DFT results

formula  symmetry  system  functional  result  observed
half-Heusler PtTiGe  F-43m  uniaxial strain ∥ [001]: +2%  HSE06  calculated lowest direct band-gap energy E_dir 2.566 eV; energy difference ΔE with respect to the unstrained lattice 2.858 meV atom⁻¹; uniaxial stress (+ tensile, − compressive) 2.548 GPa  -
intermetallic Ca2RuGa3  R-3m  -  PBEsol  bulk modulus B0 84 GPa  -
PtNiGe2Si2  R-3m  +2.4% uniaxial strain along [0001]  r²SCAN  average volume per atom 15.8 Å³ per atom  -
intermetallic V2Rh2ZnIn  P4mm  -  optPBE-vdW  enthalpy of mixing ΔH_mix from the P4/nmm end members VRhZn and VRhIn 35.38 meV atom⁻¹  -
SnCu2BeSe2S2  C2  -  SevenNet-0 (machine-learned potential)  bulk modulus B0 67 GPa  -
Mo3TiSi2C6  P3m1  uniaxial strain ∥ [0001]: +0.75%  r2SCAN-L  average volume per atom 12.1 Å³ per atom  -
InAl3P2As2  P3m1  -  PBEsol  lowest zone-centre optic mode frequency (negative when imaginary) 48.84 1/cm; mean phonon thermal conductivity κph at a temperature of 300 K 27.72 W/(m·K); lattice thermal conductivity κ⊥ (normal to c) at room temperature 32.80 W/(m·K); c-axis phonon thermal conductivity κph at room temperature 17.58 W/(m·K); isotopically pure lattice thermal conductivity κ_pure at room temperature, averaged over x, y and z 27.77 W/(m·K)  -
strontium carbonate  R3m  -0.75% (11-20) biaxial strain  HSE06  c-axis lattice parameter 8.553 angstrom; crystal density 3.773 g/cm^3; mean nearest-neighbour distance 1.534 angstrom; minimum distance from Sr to its nearest neighbors 2.540 angstrom; longest Sr bond length in the first coordination shell 2.749 angstrom; ε⊥ (normal to the (11-20) plane) 0.411 %  unstrained SrCO3 (strontianite, Pnma): density 3.785 g/cm³ (299 K, X-ray cell volume)